Computed values

Task: estimate the r2SCAN+rVV10//rev-vdW-DF2 result for the reaction HCHO* → HCO* + H* on Ru(0001) precovered with 0.6 cymene per nm² (1.59 nm² cell, cymene: p-cymene) (remark: the same calculation in rev-vdW-DF2 missed its lab check on clean surfaces' barriers; the clean surface's cell may differ in width).
Answer: energy of the transition state less that on the clean surface, both relative to the gas -0.06 eV

Q: What does optB88-vdW//rev-vdW-DF2 give for the reaction Ir(C2H4)2(acac)* → Ir(C2H4)2* + acac* on Ir(111) precovered with 6.2 CH3 per nm² (1.61 nm² cell, acac: acetylacetonate) (remark: the same calculation in rev-vdW-DF2 missed its lab check on clean surfaces' barriers; it binds differently on the clean surface)?
A: The energy of the transition state less that on the clean surface, both relative to the gas is 2.82 eV.

Task: estimate the r2SCAN+rVV10//rev-vdW-DF2 result for the reaction RuH2(PF3)4* → RuH2(PF3)3* + PF3* on Al-terminated RuAl(100) precovered with 1.9 CH3CH(CH2)CH3 per nm² (1.61 nm² cell) (remark: the same calculation in rev-vdW-DF2 missed its lab check on clean surfaces' barriers; the clean surface's value is doubtful; further bonds break past the saddle).
Answer: energy of the transition state less that on the clean surface, both relative to the gas 0.18 eV

Task: estimate the r2SCAN+rVV10//rev-vdW-DF2 result for SiH₃Cl* → SiH₃* + Cl* on Ni/Si-terminated NiSi(111) with 2.6 preadsorbed PF₃ per nm² (lateral cell area: 1.16 nm²) (remark: the same calculation in rev-vdW-DF2 missed its lab check on clean surfaces' barriers; the clean surface was searched harder than the layer).
Answer: energy of the transition state less that on the clean surface, both relative to the gas 0.11 eV

Task: estimate the r2SCAN+rVV10//rev-vdW-DF2 result for CH₃CH₂I* → C₂H₅* + I* on Mo(110) precovered with 8.9 Cl/nm² (lateral cell area: 1.12 nm²) (remark: the same calculation in rev-vdW-DF2 missed its lab check on clean surfaces' barriers; the barrier may be too high, as the path starts above the reactants' lowest state; the saddle is mainly another motion than the bond's breaking; it binds differently on the clean surface).
Answer: energy of the transition state less that on the clean surface, both relative to the gas 2.21 eV

Task: estimate the rev-vdW-DF2 result for the reaction SiH3N(CH3)2* → N(CH3)2* + SiH3* on Si-terminated PtSi(011) (axes b < a < c) precovered with 5.1 F per nm² (1.58 nm² cell) (remark: this method missed its lab check on clean surfaces' barriers; the surface itself rearranges; the layer rearranges into a higher form than its reference, and a lower one may exist; it binds differently on the clean surface).
Answer: energy of the transition state less that on the clean surface, both relative to the gas 1.12 eV

Q: What does r2SCAN+rVV10//rev-vdW-DF2 give for the reaction Al(dmap)(CH3)2* → Al(CH3)2* + dmap* on Al/Ni-terminated NiAl(110) precovered with 2.4 dmap per nm² (1.64 nm² cell, dmap: 1-dimethylamino-2-propoxide) (remark: the same calculation in rev-vdW-DF2 missed its lab check on clean surfaces' barriers; the layer has a lower arrangement that the search missed; the layer rearranges into a higher form than its reference, and a lower one may exist; it binds differently on the clean surface)?
A: The energy of the transition state less that on the clean surface, both relative to the gas is 1.34 eV.

Task: estimate the rev-vdW-DF2 result for AlH(CH₃)₂* → AlH(CH₃)* + CH₃* on the Al/Rh-terminated RhAl(110) surface with 15.8 preadsorbed Al atoms/nm² (lateral cell area: 1.01 nm²) (remark: this method missed its lab check on clean surfaces' barriers; the surface itself rearranges; the clean surface's value is doubtful).
Answer: energy of the transition state less that on the clean surface, both relative to the gas 0.72 eV